Relaxed structures from a DFT study of the reaction ScCl3* → ScCl2* + Cl* on Al/Sc-terminated Al3Sc(111) precovered with 3.4 CH3CH(CH2)CH3 per nm²

They can include metastable forms and reference structures, such as a clean host or a free molecule. Learned potentials proposed many of the starting structures, and made any amorphous part.

A slab (Al48C16H36Sc16), relaxed in rev-vdW-DF2 with the first 32 atoms held:
116
Lattice="11.5808 0 0 -5.7904 10.0292 0 0 0 25" pbc="T T F"
Sc 0 0 6
Al 2.895 0 6
Sc 5.79 0 6
Al 8.686 0 6
Al -1.448 2.507 6
Al 1.448 2.507 6
Al 4.343 2.507 6
Al 7.238 2.507 6
Sc -2.895 5.015 6
Al 0 5.015 6
Sc 2.895 5.015 6
Al 5.79 5.015 6
Al -4.343 7.522 6
Al -1.448 7.522 6
Al 1.448 7.522 6
Al 4.343 7.522 6
Al 1.448 0.836 8.364
Al 4.343 0.836 8.364
Al 7.238 0.836 8.364
Al 10.133 0.836 8.364
Sc 0 3.343 8.364
Al 2.895 3.343 8.364
Sc 5.79 3.343 8.364
Al 8.686 3.343 8.364
Al -1.448 5.85 8.364
Al 1.448 5.85 8.364
Al 4.343 5.85 8.364
Al 7.238 5.85 8.364
Sc -2.895 8.358 8.364
Al 0 8.358 8.364
Sc 2.895 8.358 8.364
Al 5.79 8.358 8.364
Al 5.783 1.633 10.746
Al 0.016 1.67 10.736
Sc 8.675 1.718 10.725
Al -1.421 4.174 10.731
Al 4.347 4.192 10.717
Al -2.901 6.652 10.703
Sc 0.033 6.685 10.744
Al 2.883 6.691 10.702
Sc 5.758 6.731 10.747
Al -4.345 9.19 10.714
Sc 2.911 1.658 10.782
Al 1.409 4.14 10.758
Al 7.149 4.152 10.8
Al -1.482 9.165 10.837
Al 1.433 9.201 10.846
Al 4.272 9.19 10.787
Sc 2.884 5.02 13.013
Al -1.555 7.365 13.008
Al -4.212 7.487 13.04
Al 8.663 0.057 13.099
Al -1.307 2.462 13.07
Al 4.465 2.631 13.066
Sc 8.652 4.897 13.062
Al 5.713 5.097 13.141
Sc 5.779 9.952 13.066
Al 1.439 2.49 13.233
Al 0.002 4.947 13.185
Sc -0.034 9.951 13.291
Al 7.219 2.46 13.376
Al 1.468 7.487 13.384
Al 4.271 7.544 13.398
Al -2.934 9.986 13.359
C 8.009 3.407 15.12
H 8.682 4.308 15.112
C 0.557 8.29 15.14
C 5.289 8.396 15.078
H 6.018 9.25 15.06
C 3.661 0.525 15.224
H 3.617 1.632 15.187
H -0.549 8.344 15.196
H 5.959 7.556 15.348
H 0.942 9.332 15.297
H 4.7 0.308 15.545
H 8.702 2.621 15.482
H 5.992 3.96 15.739
H 0.229 5.525 15.783
H -3.188 8.024 15.81
H 3.297 8.735 15.875
H 1.691 0.361 16.052
C 6.946 3.66 16.219
H 10.384 0.794 16.264
H 2.03 7.141 16.25
C 4.327 8.655 16.269
C 2.717 0.108 16.379
H 6.407 1.549 16.365
C 0.992 7.484 16.396
H 7.508 5.739 16.566
C 0.138 6.234 16.621
H -0.929 6.485 16.731
C -3.027 8.647 16.705
H 4.19 6.525 16.752
C 6.688 2.386 17.023
C 4.63 9.98 16.975
C 7.375 4.807 17.139
H -2.049 8.374 17.13
C 4.393 7.485 17.255
H 2.92 2.017 17.426
H -3.794 8.38 17.449
H 5.634 9.963 17.43
H 0.463 5.71 17.535
H 1.62 9.254 17.524
C 3.003 0.939 17.636
H 7.597 2.088 17.574
H 8.335 4.572 17.631
C 0.956 8.383 17.639
H 5.403 7.421 17.694
H 9.692 0.148 17.778
H 5.877 2.531 17.753
H -0.061 8.764 17.82
H 6.624 4.992 17.924
H 4.022 0.744 18.009
H 3.673 7.604 18.078
H 2.295 0.693 18.444
H 1.269 7.828 18.538
